Formula, Space group, Theory, Remark, Result
Ti7Al6, "R-3m, #166", r²SCAN, -, average net Bader charge per Ti atom 0.72 e; average net Bader charge per Al atom -0.84 e
NbV2C, "Cmcm, #63", r²SCAN, -, ρλ product along the least favorable axis 14.2 ×10⁻¹⁶ Ω m²
Ba2CrSbO6, "Fm-3m, #225", r2SCAN+U, -, conduction-band effective mass 0.59 m0
K2NaAcCl6, "P21/c, #14", r2SCAN+rVV10, -, mean energy of the filled chlorine 3p states measured from the valence band edge -0.65 eV
Zr2Cu2GeSiP2, "P-4m2, #115", r²SCAN, -, ρλ product along the least favorable axis 65.4 ×10⁻¹⁶ Ω m²
C23H27N3O3S, "P1, #1", r2SCAN+rVV10, -, closest H–N contact distance 1.01 Å; closest C–H contact distance 1.08 Å; closest C–N contact distance 1.35 Å; closest C–C contact distance 1.36 Å; closest O–S contact distance 1.46 Å
Sc4AgZn5, "P4/mmm, #123", r²SCAN, "metallic, and in good metals electrons carry most of the heat", Pugh's ductility index (B/G) 1.73; longitudinal elastic wave velocity (v_l) 5.15 km s⁻¹; sound velocity v_T (shear mode) 2.94 km s⁻¹; average elastic wave velocity v_m 3.27 km s⁻¹; Debye temperature 373 K; lower limit of lattice thermal conductivity 0.90 W/m-K
CA2, "Pmn21, #31", r²SCAN, elastically unstable, single-crystal elastic constant C44 -3.6 GPa; single-crystal elastic constant C55 9.4 GPa; single-crystal elastic constant C66 16.4 GPa
Nb2FeSi2, "C2/m, #12", r²SCAN, -, single-crystal elastic constant C46 -2.3 GPa
Ag2MnF8, "P-3m1, #164", r2SCAN+U, -, maximum sphere-projected spin moment 2.49 Bohr magnetons
RhPt9Zn2, "P4/mmm, #123", r²SCAN, -, density of states at the Fermi level with spin-orbit coupling 0.88 per eV per atom; cohesive energy with SOC 4.79 eV/atom
ThIrBC, "P4/nmm, #129", r²SCAN, -, ε_2^inter(0.5 eV) 8.0; ε_2^inter(0.75 eV) 20; ε_2^inter(1 eV) 21; ε_2^inter(1.25 eV) 21; ε_2^inter(1.5 eV) 18; ε_2^inter(2 eV) 17